Computed values

Within r2SCAN, an O atom (bonded to 4 Zn; 3.38 Å from the defect) at an O vacancy (charge 0; the missing O was bonded to 4 Zn; nearest metals Zn at 1.7 Å, Zn at 1.8 Å, Zn at 1.9 Å, Zn at 2.1 Å and Zn at 3.2 Å) in amorphous indium-zinc oxide (1:5 In:Zn) (remark: such values missed their lab check; a learned potential made the glass; it may ionize in a larger cell; the sign means little, as η is near 1) is found to have a quadrupole coupling C_Q of ¹⁷O of 3.76 MHz and a field-gradient asymmetry η of 0.92.

Within r2SCAN, a complex of an oxygen vacancy and germanium at the aluminum position in α-Al2O3 [R-3c] (net magnetization 0 μB (q = +1), 1 μB (q = 0)) (remark: such values missed their lab check) is found to have an emission width at 0 K (electron capture at charge +1) of 0.74 eV and an emission width at 0 K (hole capture at charge 0) of 0.71 eV.